the reaction CH3NHCHCH2* → CH3NHCCH2* + H* on Ni(111); rev-vdW-DF2 (remark: not checked against measurements); ΔE_rxn (species adsorbed separately) 0.00 eV
pristine p(2×2)-reconstructed Si(100) with buckled dimers, surface Si atom (bonded to 3 Si, and to B of the adsorbate; 0.3 Å below the adsorbate-free surface's top heavy atom) beside reacted BF3 (split into BF2 (on Si) and F (on Si)), coverage 0.85 per nm²; r2SCAN+rVV10 (remark: other products may be lower); shortest Si–Si bond length 2.36 Å; length of the longest silicon–silicon bond 2.40 Å; Si–B bond length to the adsorbate 2.03 Å
clean (111) surface of copper, reaction Ru(EtCp)(NC4H4) → Ru(EtCp)* + NC4H4* (Ru(EtCp)(NC4H4) = (ethylcyclopentadienyl)(pyrrolyl)ruthenium), 0.88 nm² cell; RPBE//r2SCAN+rVV10 (remark: r2SCAN+rVV10 missed its lab check on barriers); ΔE‡ relative to the separated reactants 1.81 eV
substrate-free ZrO2 film 8 cation layers thick, cut parallel to the (100) plane of the tetragonal P42/nmc crystal, indexed on a 3.6 × 3.6 × 5.2 Å cell, bare; LDA on r2SCAN+rVV10 geometries (remark: not checked against measurements; the film left that phase as it relaxed, and what it became depends on the search); surface excess energy per unit area relative to the parent crystal, averaged over both sides 1.461 J m⁻²; excess energy over the monoclinic bulk crystal (space group P21/c) 481.2 meV per cation; unsigned vacuum potential jump ΔV_vac between opposite faces 0.00 eV
splitting of adsorbed CH3CH2CH2 into adsorbed CH3CHCH2 and one hydrogen adatom on the nitrogen-terminated (10-11) plane of epsilon-phase TaN; rev-vdW-DF2; C-H separation at the saddle point for the dissociating bond 1.47 Å; magnitude of the TS imaginary frequency with the slab atoms held fixed 532 cm^-1; net QTAIM charge on the adsorbate in the transition state -0.46 e; E_ZPE(TS) − E_ZPE(IS) -0.13 eV
gas-phase dissociative ionization e⁻ + Ga(OMe)2 → Ga(OMe)⁺ + OCH3 + 2 e⁻; PBE0-D3(BJ)//ωB97X-D3(BJ) (remark: not checked against measurements); thermochemical onset at 0 K 10.29 eV
one adsorbed Sn atom on an Mo(110) substrate; transition-state theory on RPBE with r2SCAN+rVV10's prefactor (remark: the same calculation in r2SCAN+rVV10 missed its lab check on barriers); adatom hop rate per path along the easy diffusion direction at 25 °C 930000 s⁻¹; adatom hop rate per path along the easy diffusion direction at 100 °C 1.7e+07 s⁻¹; adatom hop rate per path along the easy diffusion direction at 250 °C 4.9e+08 s⁻¹; adatom hop rate per path along the easy diffusion direction at 400 °C 3.1e+09 s⁻¹
gaseous TiCpMe, name: (cyclopentadienyl)(methyl)titanium; ωB97M-V//ωB97X-D3(BJ) (remark: a ground state's spin is unsure; more diffuse functions might bind the anion more); contribution of titanium 3d atomic orbitals to the molecular orbital holding the excess electron in the relaxed anion 88 %; contribution of carbon 2p atomic orbitals to the molecular orbital holding the excess electron in the relaxed anion 10 %; r.m.s. radius of the attached electron's orbital in the geometry-optimised anion 1.4 Å
Co (space group Fm-3m), free-standing 1.21 nm thick (100) film, 7 atomic layers; PBEsol (remark: this method missed its lab check on elements' work functions); workfunction ϕ 4.79 eV
CdTe (space group F-43m), Mg on Cd's site at the Cd core of the 30° Shockley partial, Burgers vector 1/6⟨112⟩, line along ⟨110⟩, glide plane (111), core structure: glide set, unreconstructed, one defect per 18.5 Å of line; r2SCAN (remark: this method missed its lab check in Si); binding energy to the dislocation (positive = attractive) at a Fermi level 0.36 eV above the VBM 0.01 eV; binding energy to the dislocation (positive = attractive) at a Fermi level 1.12 eV above the VBM 0.01 eV
gas-phase EI fragmentation pathway TaCl4(OH) + e⁻ → TaCl3(OH) + Cl⁺ + 2e⁻; ωB97M-V//ωB97X-D3(BJ) (remark: not checked against measurements); thermochemical onset at 0 K 16.73 eV
silicon–hydrogen bond cleavage in SiF3-H by HF under aqueous conditions, 3 further explicit waters, etchant at 1 mol/L, associative path; ωB97M-V/SMD//B3LYP-D4 (remark: this method missed its lab check); gas-phase electronic contribution to ΔG‡ at 25 °C 131.4 kJ mol⁻¹; implicit solvation term in ΔG‡ (25 °C) -85.5 kJ mol⁻¹; zero-point correction to the Gibbs free energy barrier at 25 °C -3.9 kJ mol⁻¹; thermal enthalpy contribution to the Gibbs free energy of activation at 25 °C -4.3 kJ mol⁻¹; entropy correction (-TΔS) to the Gibbs activation energy at 25 °C 10.5 kJ mol⁻¹
underdense amorphous InGaZnO4 of density 5.53 g/cm³, O atom (neighbours Ga at 1.85 Å (which has 4 O), Ga at 1.89 Å (3 O), Zn at 2.01 Å (4 O); 2.94 Å from the defect) at an O vacancy (charge +1; the missing O was bonded to 1 In and 2 Ga; nearest metals Ga at 1.7 Å, In at 1.8 Å, Ga at 2.5 Å, Zn at 3.4 Å and In at 3.4 Å); LAK on r2SCAN geometries (remark: a learned potential made the glass; this form is never the stable one in HSE06); spin-up minus spin-down s-electron count in the atomic PAW sphere 0.010 electrons; α minus β p-electron population in the atom's PAW sphere 0.061 electrons
a-Si3N4 surface bearing 4.3 NH2 groups and 4.3 NH groups per nm², (ethylcyclopentadienyl)(pyrrolyl)ruthenium adsorbed on a full inhibitor layer of acetylacetone (enol) (bound by Hacac + NH2* → C5H7O2* + NH3; 3.4 per nm²), less one molecule per cell,, 1.16 nm² cell, gas at 10 Pa; transition-state theory on ωB97M-V//r2SCAN+rVV10 (remark: not checked against measurements; one patch of a glass that a learned potential made; the slab has a lower form; with estimated vibrations); log10 of the equilibrium site occupancy (fraction of sites) by the intact molecule at 250 °C, neglecting reactions -5.2
the gas-phase silylation MoH2Cp2 + SiH4 → MoH2(SiH3)Cp + CpH; PW6B95-D3(BJ)//ωB97X-D3(BJ) (remark: not checked against measurements); enthalpy change from reactants to products at 298 K 263.8 kJ mol⁻¹
gaseous Si(tBu)F2, name: (tert-butyl)difluorosilicon; ωB97M-V without VV10//ωB97X-D3(BJ) (remark: not checked against measurements); rotationally averaged electronic polarisability in the static limit 11.8 Å^3